Calculated properties

[PET-MAD-S 1.6 (machine-learned potential)] intermetallic Rb2NaBi [P63/mmc]: shear modulus (VRH average) = 8.88 GPa, aggregate Young's modulus Y (VRH) = 21.00 GPa, C11 = 26.47 GPa, C12 = 5.94 GPa, C13 = 4.64 GPa, C33 = 17.93 GPa
[PET-MAD-S 1.6 (machine-learned potential)] lead cadmium sulfide (Pb3CdS4) [Pmn21]: shear modulus (VRH average) = 23.02 GPa, aggregate Young's modulus Y (VRH) = 58.98 GPa, Poisson's ratio (Voigt–Reuss–Hill average) = 0.281, polycrystalline longitudinal elastic wave velocity vl = 3.280 km/s, transverse sound velocity vt of the polycrystalline aggregate = 1.810 km/s, Debye characteristic temperature from elastic data = 204.1 K
[PET-OMat-S (machine-learned potential)] intermetallic Cu6AgAuZn4 [I4/mmm]: shear modulus (VRH average) = 27.92 GPa, aggregate Young's modulus Y (VRH) = 77.65 GPa, C11 = 191.2 GPa, C12 = 49.05 GPa, C13 = 114.4 GPa, C33 = 125.7 GPa
[SevenNet-0 (machine-learned potential)] ordered Sn0.5Ge0.25Si0.25O2 [I-4]: shear modulus (VRH average) = 43.15 GPa, aggregate Young's modulus Y (VRH) = 119.9 GPa, C11 = 330.9 GPa, C12 = 196.3 GPa, C13 = 124.9 GPa, C33 = 183.8 GPa
[MACE-MPA-0 (machine-learned potential)] ordered AgTa0.5Nb0.5O3 [R3]: shear modulus (VRH average) = 39.14 GPa, aggregate Young's modulus Y (VRH) = 106.2 GPa, C11 = 201.9 GPa, C12 = 103.2 GPa, C13 = 82.65 GPa, C33 = 176.9 GPa
[EAM (force field)] intermetallic FePd5 [P4/mmm]: shear modulus (VRH average) = 52.50 GPa, aggregate Young's modulus Y (VRH) = 144.2 GPa, C11 = 280.0 GPa, C12 = 127.7 GPa, C13 = 169.3 GPa, C33 = 214.7 GPa
[DFT-PBEsol] magnesium titanium chloride (MgTiCl6) [R-3]: shear modulus (VRH average) = 20.72 GPa, aggregate Young's modulus Y (VRH) = 48.94 GPa, C11 = 46.59 GPa, C12 = 5.00 GPa, C13 = 17.67 GPa
[SevenNet-l3i5 (machine-learned potential)] scandium iridium oxide (Sc3IrO6) [R-3]: shear modulus (VRH average) = 54.04 GPa, aggregate Young's modulus Y (VRH) = 147.3 GPa, C11 = 255.3 GPa, C12 = 134.1 GPa, C13 = 150.3 GPa, C33 = 229.9 GPa
[EAM (force field)] intermetallic Fe4PtPd3 [P4/mmm]: shear modulus (VRH average) = 56.19 GPa, aggregate Young's modulus Y (VRH) = 152.9 GPa, C11 = 280.6 GPa, C12 = 112.0 GPa, C13 = 164.0 GPa, C33 = 203.0 GPa
[SevenNet-l3i5 (machine-learned potential)] HfZrTi2Si8 [Pm]: shear modulus (VRH average) = 72.35 GPa, aggregate Young's modulus Y (VRH) = 183.5 GPa, Poisson's ratio (Voigt–Reuss–Hill average) = 0.268, polycrystalline longitudinal elastic wave velocity vl = 6.583 km/s, transverse sound velocity vt of the polycrystalline aggregate = 3.706 km/s, Debye characteristic temperature from elastic data = 492.3 K
[DFT-PBEsol] ordered NaBa0.5Sr0.25Ca0.25Bi [C2/m]: shear modulus (VRH average) = 18.41 GPa, aggregate Young's modulus Y (VRH) = 44.95 GPa, Poisson's ratio (Voigt–Reuss–Hill average) = 0.221, polycrystalline longitudinal elastic wave velocity vl = 3.033 km/s, transverse sound velocity vt of the polycrystalline aggregate = 1.815 km/s, Debye characteristic temperature from elastic data = 186.5 K
[MACE-MPA-0 (machine-learned potential)] Ba5 O1 S1 Sb2 [P4/mmm]: shear modulus (VRH average) = 19.07 GPa, aggregate Young's modulus Y (VRH) = 47.84 GPa, C11 = 62.82 GPa, C12 = 16.57 GPa, C13 = 17.81 GPa, C33 = 62.36 GPa
[PET-MAD-S 1.6 (machine-learned potential)] intermetallic Ca3NbAu4 [P4/mmm]: shear modulus (VRH average) = 20.57 GPa, aggregate Young's modulus Y (VRH) = 56.12 GPa, C11 = 81.58 GPa, C12 = 67.76 GPa, C13 = 55.43 GPa, C33 = 98.51 GPa
[PET-MAD-S 1.6 (machine-learned potential)] silver zinc indium sulfide (Ag2ZnIn2S5) [Cm]: shear modulus (VRH average) = 15.62 GPa, aggregate Young's modulus Y (VRH) = 42.98 GPa, Poisson's ratio (Voigt–Reuss–Hill average) = 0.376, polycrystalline longitudinal elastic wave velocity vl = 4.066 km/s, transverse sound velocity vt of the polycrystalline aggregate = 1.814 km/s, Debye characteristic temperature from elastic data = 212.8 K
[rVV10] C6H5IN2 [P-1]: shear modulus (VRH average) = 3.94 GPa, aggregate Young's modulus Y (VRH) = 10.31 GPa, Poisson's ratio (Voigt–Reuss–Hill average) = 0.307
[PET-MAD-S 1.6 (machine-learned potential)] lead beryllium sulfide (Pb3BeS4) [P4/mmm]: shear modulus (VRH average) = 13.73 GPa, aggregate Young's modulus Y (VRH) = 36.05 GPa, C11 = 79.09 GPa, C12 = 43.42 GPa, C13 = 13.18 GPa, C33 = 33.16 GPa